Simulation summary

Q: What does rev-vdW-DF2 give for ZrN (zirconium nitride) (#194) (remark: without LO-TO splitting)?
A: The highest zone-center phonon is 631 cm⁻¹.